Calculated properties

formula & space group & system & theory & remark & result \\
\hline
monoclinic HfO$_{2}$ & - & N-Ti pair ($\mathrm{N_{i}}$–$\mathrm{Ti_{Hf}}$), net charge +3 e & r2SCAN & such values missed their lab check & initial-state O 1s core-level binding energy shift relative to the pristine crystal for an atom 2.4 Å from the defect center 0.33 eV; initial-state O 1s core-level binding energy shift relative to the pristine crystal for an atom 3.1 Å from the defect center 1.12 eV; initial-state O 1s core-level binding energy shift relative to the pristine crystal for an atom 3.3 Å from the defect center 0.96 eV; initial-state O 1s core-level binding energy shift relative to the pristine crystal for an atom 3.7 Å from the defect center 0.60 eV \\
HfSiO$_{4}$ & I4$_{1}$/amd & vacancy-Ti pair ($\mathrm{V_{O}}$–$\mathrm{Ti_{Hf}}$), net charge +2 e & r2SCAN & such values missed their lab check & initial-state O 1s core-level binding energy shift relative to the pristine crystal for an atom 3.9 Å from the defect center 0.78 eV; initial-state O 1s core-level binding energy shift relative to the pristine crystal for an atom 5.2 Å from the defect center 1.55 eV \\
alpha-quartz GeO$_{2}$ & P3$_{1}$21 & H-Al pair ($\mathrm{H_{i}}$–$\mathrm{Al_{Ge}}$), net charge 0 e & r2SCAN & such values missed their lab check & initial-state O 1s core-level binding energy shift relative to the pristine crystal for an atom 0.9 Å from the defect center 1.40 eV; initial-state O 1s core-level binding energy shift relative to the pristine crystal for an atom 1.9 Å from the defect center -1.10 eV; initial-state O 1s core-level binding energy shift relative to the pristine crystal for an atom 2.4 Å from the defect center -1.09 eV; initial-state O 1s core-level binding energy shift relative to the pristine crystal for an atom 2.6 Å from the defect center -1.07 eV; initial-state Ge 2p core-level binding energy shift relative to the pristine crystal for an atom 2.6 Å from the defect center 0.57 eV; initial-state O 1s core-level binding energy shift relative to the pristine crystal for an atom 3.0 Å from the defect center 0.37 eV \\
corundum (Al$_{2}$O$_{3}$) & - & Zr-Mg pair ($\mathrm{Zr_{Al}}$–$\mathrm{Mg_{Al}}$), net charge 0 e & r2SCAN & such values missed their lab check & initial-state O 1s core-level binding energy shift relative to the pristine crystal for an atom 3.0 Å from the defect center -0.58 eV; initial-state O 1s core-level binding energy shift relative to the pristine crystal for an atom 3.1 Å from the defect center 0.11 eV; initial-state O 1s core-level binding energy shift relative to the pristine crystal for an atom 3.2 Å from the defect center -0.63 eV; initial-state O 1s core-level binding energy shift relative to the pristine crystal for an atom 3.3 Å from the defect center 0.49 eV \\
m-ZrO$_{2}$ & - & Y-Ga pair ($\mathrm{Y_{Zr}}$–$\mathrm{Ga_{Zr}}$), net charge -2 e & r2SCAN & such values missed their lab check & initial-state O 1s core-level binding energy shift relative to the pristine crystal for an atom 3.1 Å from the defect center (higher value of 2 inequivalent site types at that distance) -0.58 eV; initial-state O 1s core-level binding energy shift relative to the pristine crystal for an atom 3.2 Å from the defect center -0.53 eV; initial-state O 1s core-level binding energy shift relative to the pristine crystal for an atom 3.3 Å from the defect center -1.01 eV; initial-state O 1s core-level binding energy shift relative to the pristine crystal for an atom 3.5 Å from the defect center -0.38 eV; initial-state O 1s core-level binding energy shift relative to the pristine crystal for an atom 3.9 Å from the defect center -0.50 eV; initial-state O 1s core-level binding energy shift relative to the pristine crystal for an atom 4.0 Å from the defect center -0.35 eV \\
cubic Y2O3 & Ia-3 & Ni on Y's site, charge +1, on the Y site with 6 O at 2.28 Å & r2SCAN & such values missed their lab check & initial-state E$_{B}$(defective) − E$_{B}$(pristine) for O 1s, averaged over 6 atoms 2.0 Å from the defect center 0.84 eV \\
beta-Ga$_{2}$O$_{3}$ & - & Zr-In pair ($\mathrm{Zr_{Ga}}$–$\mathrm{In_{Ga}}$), defect charge +1, Ga site with CN = 6, host d(Ga–O) = 1.94–2.07 Å & r2SCAN & such values missed their lab check & initial-state E$_{B}$(defective) − E$_{B}$(pristine) for O 1s, averaged over 2 atoms 1.4 Å from the defect center 0.37 eV; O 1s binding energy shift from the defect-free crystal in the initial-state approximation, for one atom 2.5 Å from the defect centre (lower value of 2 site types at this distance) 0.31 eV; initial-state O 1s core-level binding energy shift relative to the pristine crystal for an atom 2.5 Å from the defect center (higher value of 2 inequivalent site types at that distance) 0.70 eV; initial-state E$_{B}$(defective) − E$_{B}$(pristine) for O 1s, averaged over 2 atoms 2.6 Å from the defect center 0.36 eV; O 1s binding energy shift from the defect-free crystal in the initial-state approximation, for one atom 3.3 Å from the defect centre (lower value of 2 site types at this distance) 0.60 eV; initial-state O 1s core-level binding energy shift relative to the pristine crystal for an atom 3.3 Å from the defect center (higher value of 2 inequivalent site types at that distance) 0.66 eV \\
zircon (ZrSiO$_{4}$) & - & P-Al pair ($\mathrm{P_{Si}}$–$\mathrm{Al_{Si}}$), net charge 0 e & r2SCAN & such values missed their lab check & initial-state O 1s core-level binding energy shift relative to the pristine crystal for an atom 4.1 Å from the defect center -0.04 eV; initial-state O 1s core-level binding energy shift relative to the pristine crystal for an atom 4.2 Å from the defect center 0.07 eV \\
α-SnO & P4/nmm & Na on Sn's site next to Y on Sn's site, charge 0 & r2SCAN & such values missed their lab check & initial-state E$_{B}$(defective) − E$_{B}$(pristine) for O 1s, averaged over 2 atoms 1.5 Å from the defect center -0.60 eV; O 1s BE(defective) − BE(pristine), initial state only, 2-atom mean for the lower-valued of 2 kinds of site at 3.1 Å from the defect centre -0.54 eV; mean O 1s BE shift vs. defect-free bulk in the initial-state approximation (2 atoms 3.1 Å from the defect centre, higher-valued of 2 groups at this distance) -0.26 eV \\
HfZrO$_{4}$ & Pc & Ta-La pair ($\mathrm{Ta_{Hf}}$–$\mathrm{La_{Hf}}$), ferroelectric orthorhombic phase with alternating (001) planes of Hf and Zr, q = 0 & r2SCAN & such values missed their lab check & initial-state O 1s core-level binding energy shift relative to the pristine crystal for an atom 4.1 Å from the defect center -0.13 eV \\